Simulation summary

RPBE + dilute-defect thermodynamics gives hafnium disilicide (#63) (Hf excess of 0.2 at.%) (remark: the same calculation in r2SCAN missed its lab check on diffusion in compounds) a total effective barrier to diffusion via V_Si in the a direction at 300 °C, formation and migration included of 1.36 eV, an apparent a-axis diffusion activation energy at 300 °C, Hf antisite–vacancy complex mechanism, formation plus migration of 2.61 eV and an apparent activation energy of a-axis diffusion by the Si interstitial mechanism at 300 °C, including defect formation and migration of 4.57 eV.
PBEsol ΔSCF on r²SCAN+rVV10 geometries predicts that a surface Rh atom (bonded to 9 Rh, and to 2 O of the adsorbate; 0.1 Å above the adsorbate-free surface's top heavy atom; one of 2 alike) beside intact adsorbed RuO4 on pristine Rh(111) (θ = 1.01 nm⁻²) (remark: its lab check passed, but had no case like this; partly dissociated, with a bond stretched by over 18%; at best metastable, as a reacted form is lower) has an EB(Rh 3d5/2) (EF = 0, calibrated to one experimental line) of 307.39 eV and a Rh 3d5/2 binding energy shift relative to the substrate peak of 0.17 eV.
transition-state theory on PBE0-D3(BJ) on r²SCAN+rVV10 geometries predicts that one triplet O2 molecule in hydrogenated amorphous SiC with 42 atomic percent hydrogen (simulated as Si40C44H60) (remark: not checked against measurements; the glass is a bond-switching model; the search can miss sites where the gas takes an electron or reacts; uncertain by an order of magnitude or more; a real film may be far more permeable; in some cells the gas is partly an ion, which semilocal DFT favours, or another electronic state may be lower) has a log₁₀[P/(mol m⁻¹ s⁻¹ Pa⁻¹)] for the dilute gas at 25 °C, 5-cell median of -44.4, a log₁₀[P/(mol m⁻¹ s⁻¹ Pa⁻¹)] for the dilute gas at 200 °C, 5-cell median of -33.7 and a log₁₀[P/(mol m⁻¹ s⁻¹ Pa⁻¹)] for the dilute gas at 400 °C, 5-cell median of -28.1.
PBEsol ΔSCF on r²SCAN+rVV10 geometries predicts that a surface Si atom (bonded to 3 Si, and to O of the adsorbate; 0.8 Å below the adsorbate-free surface's top heavy atom) beside reacted MoO2Cl2 (split into Cl2MoO (on H and Si) and O (on Si)) on Si(111):H with a single H on every topmost Si atom (θ = 0.87 nm⁻²) (remark: its lab check passed, but had no case like this; other products may be lower) has a Si 2p3/2 binding energy (referenced to the vacuum level of the adsorbate-free surface, calibrated to one measured line) of 104.88 eV and a Si 2p3/2 binding energy shift relative to the substrate peak of 0.75 eV.